formula & case & functional & remark & result \\
\hline
reaction Si2* → 2 Si* on Ni-terminated δ-Ni2Si(100) (axes b < a < c) & - & RPBE//rev-vdW-DF2 & the saddle has no imaginary mode on a rigid slab & activation barrier relative to the adsorbed reactant 0.43 eV \\
the reaction CH3CHOH* → CH2CHOH* + H* on Ir(111) & - & optB88-vdW//rev-vdW-DF2 & the same calculation in rev-vdW-DF2 missed its lab check & activation barrier relative to the adsorbed reactant 0.68 eV \\
dissociation of adsorbed CH$_3$CHCH$_2$ into adsorbed CH$_3$CCH$_2$ and H on Co(0001) & - & optB88-vdW//rev-vdW-DF2 & the same calculation in rev-vdW-DF2 missed its lab check & activation barrier relative to the adsorbed reactant 0.60 eV; TS energy vs. gas-phase reactant -0.46 eV \\
elementary step Al(iPr-MeAMD)(C$_2$H$_5$)$_2$* → Al(C$_2$H$_5$)$_2$* + iPr-MeAMD* over NiAl(110) with mixed Al/Ni termination & iPr-amd: N,N'-diisopropylacetamidinate & RPBE//rev-vdW-DF2 & a much lower path may exist; DFT didn't follow the whole path; the reactant is unbound in this method, so this means little & activation barrier relative to the adsorbed reactant 2.28 eV \\
reaction (MeCp)* → cyclo[C(CH2)CHCHCHCH]* + H* on Al/Sc-terminated Al3Sc(111) & - & RPBE//rev-vdW-DF2 & - & activation barrier relative to the adsorbed reactant 1.45 eV \\
H atom transfer from adsorbed CH$_3$CHCH$_3$ to the Al-terminated Al$_3$Ti(110) surface, leaving CH$_3$CHCH$_2$* & - & RPBE//rev-vdW-DF2 & - & activation barrier relative to the adsorbed reactant 1.41 eV \\
the reaction Cu(dmap)2* → Cu(dmap)* + dmap* on Al-terminated θ-CuAl2(001) precovered with 15.9 Al per nm² & 1.83 nm² cell, dmap: 1-dimethylamino-2-propoxide & r²SCAN+rVV10//rev-vdW-DF2 & the same calculation in rev-vdW-DF2 missed its lab check on clean surfaces' barriers; an adsorbed state may be short-lived; the surface itself rearranges & activation barrier relative to the adsorbed reactant 0.03 eV \\
the reaction W(CH3)2* → W(CH2)(CH3)* + H* on W(110) & - & r²SCAN+rVV10//rev-vdW-DF2 & the same calculation in rev-vdW-DF2 missed its lab check & activation barrier relative to the adsorbed reactant 0.43 eV \\
reaction Pt(cyclo[C(CH2)CHCHCHCH])* → Pt* + cyclo[C(CH2)CHCHCHCH]* on Si-terminated PtSi(011) (axes b < a < c) & - & RPBE//rev-vdW-DF2 & the saddle has no imaginary mode on a rigid slab; the top lies below the separated reactants or products & activation barrier relative to the adsorbed reactant 0.32 eV \\
reaction Ru(EtCp)(dmpd)* → Ru(cyclo[C(CHCH3)CHCHCHCH])(dmpd)* + H* on Ru(0001) precovered with 3.8 NH per nm² & 1.59 nm² cell, dmpd: 2,4-dimethylpentadienyl & rev-vdW-DF2 & this method missed its lab check on clean surfaces' barriers & activation barrier relative to the adsorbed reactant 0.59 eV; TS energy shift, covered minus clean surface, gas-referenced 0.87 eV \\
the reaction Co(CO)* → Co* + CO* on Al/Co-terminated CoAl(110) & - & r²SCAN+rVV10//rev-vdW-DF2 & the same calculation in rev-vdW-DF2 missed its lab check; the energy of spin polarization is rev-vdW-DF2's; the program warned about an electronic state; the slab's lower magnetic state isn't used & activation barrier relative to the adsorbed reactant 0.07 eV \\
dissociation of adsorbed BH$_2$Br into adsorbed BHBr and H on Mo(110) & - & RPBE//rev-vdW-DF2 & - & activation barrier relative to the adsorbed reactant 0.51 eV; TS energy vs. gas-phase reactant -1.64 eV \\